First-principles data

titanium silver boride (TiAgB) (No. 63) | BEEF-vdW | density of states within about 0.2 eV of the Fermi level: 0.481 states/eV per atom
Nb2BC (No. 38), on the lattice of V2BC | HSE06 hybrid DFT | density of states within about 0.2 eV of the Fermi level: 0.244 states/eV per atom | mean Fermi velocity: 9.133 10⁵ m/s
intermetallic Ir5Pt3 (No. 123) | r2SCAN meta-GGA | density of states within about 0.2 eV of the Fermi level: 1.219 states/eV per atom
zirconium titanium arsenide (ZrTiAs2) (No. 166) | HSE06 hybrid DFT | density of states within about 0.2 eV of the Fermi level: 0.540 states/eV per atom | mean Fermi velocity: 5.149 10⁵ m/s
GaSb (gallium antimonide) (No. 225) | DFT (PBEsol) | density of states within about 0.2 eV of the Fermi level: 0.555 states/eV per atom | mean Fermi velocity: 11.78 10⁵ m/s | energy relative to the zinc blende structure: 149.4 meV/atom
rock-salt gallium telluride, -3% uniaxial strain along [111], other dimensions held | HSE06 hybrid DFT | density of states within about 0.2 eV of the Fermi level: 0.375 states/eV per atom | mean Fermi velocity: 11.88 10⁵ m/s | energy relative to the unstrained cell: 3.071 meV/atom | uniaxial stress, positive in tension: -1.480 GPa
vanadium iron cobalt germanide (VFeCoGe) (No. 216) | r2SCAN meta-GGA | density of states within about 0.2 eV of the Fermi level: 0.322 states/eV per atom | mean Fermi velocity: 2.443 10⁵ m/s | spin polarisation near the Fermi level: 80.45 % | largest spin moment on one atom: 1.212 μB
In3BN2P2 (P3m1) | HSE06 hybrid DFT | density of states within about 0.2 eV of the Fermi level: 0.062 states/eV per atom
intermetallic AuAg3 (No. 139) | BEEF-vdW | density of states within about 0.2 eV of the Fermi level: 0.283 states/eV per atom | mean Fermi velocity: 12.46 10⁵ m/s
intermetallic VRh3 (No. 221), +0.75% uniaxial strain along [111] | OFR2 | density of states within about 0.2 eV of the Fermi level: 0.578 states/eV per atom | mean Fermi velocity: 4.920 10⁵ m/s | energy relative to the unstrained cell: 1.136 meV/atom | uniaxial stress, positive in tension: 3.783 GPa
intermetallic Mg2ScCu3 (No. 123) | DFT-LDA | density of states within about 0.2 eV of the Fermi level: 0.471 states/eV per atom
intermetallic Mg2GaSn (No. 139) | HISS+SOC | density of states within about 0.2 eV of the Fermi level: 0.370 states/eV per atom | mean Fermi velocity: 13.84 10⁵ m/s
Ti3Mn (Immm) | WC | density of states within about 0.2 eV of the Fermi level: 0.922 states/eV per atom | mean Fermi velocity: 2.678 10⁵ m/s
intermetallic Mo4VRu (No. 123) | optPBE-vdW | density of states within about 0.2 eV of the Fermi level: 0.987 states/eV per atom
intermetallic RuPt3 (No. 221) | HISS+SOC | density of states within about 0.2 eV of the Fermi level: 0.814 states/eV per atom | mean Fermi velocity: 4.258 10⁵ m/s
intermetallic ZrTa2W3 (No. 10), on the lattice of TiTa2W3 | HSE06 hybrid DFT | density of states within about 0.2 eV of the Fermi level: 0.776 states/eV per atom